First-principles data

Calculations on CuC2NH2Br (P-1) with PBEsol+D3 yield a formation energy from the elements of -0.12 eV per atom.

Calculations on In2AlNSb2 (I-4m2) with MACE-MPA-0 (machine-learned potential) yield a formation energy from the elements of 0.11 eV per atom.

Calculations on CuZrSe2 (P-3m1) with r2SCAN-L yield a formation energy from the elements of -0.91 eV per atom.

Calculations on CaNiCu4 (P-6m2) with HSE (remark: doubtful: it includes the strain energy of another functional's geometry) yield a formation energy from the elements of -0.09 eV per atom.

With TM, we obtain for ordered Mg0.5Hg0.5C2N2S2 (I-4) (remark: doubtful: it relaxed to a cell whose proportions differ from the given one's by over 8%) a formation energy from the elements of -0.07 eV per atom.

With RPA@r2SCAN, we obtain for HgN2 (C2/m) (remark: doubtful: it includes the strain energy of another functional's geometry) a formation energy from the elements of 0.05 eV per atom.

With RPA@r2SCAN, we obtain for FeB-type TiSi (Pnma) a formation energy from the elements of -0.69 eV per atom. When it is measured, the formation enthalpy is -39.2 kcal/mol (orthorhombic).

With DFT-LDA, we obtain for TiWSeTe3 (P3m1) a formation energy from the elements of -0.44 eV per atom.

With r²SCAN, we obtain for pyrite-type MgSe2 a formation energy from the elements of -0.99 eV per atom.

With MACE-MPA-0+D3(BJ) (machine-learned potential), we obtain for InGa2TeSSe (Cm) a formation energy from the elements of -0.45 eV per atom.

With HSE, we obtain for Al4NP2As (Pm) a formation energy from the elements of -0.69 eV per atom.

Calculations on Bi3SbTe6 (Cm) with vdW-DF2 yield a formation energy from the elements of -0.19 eV per atom.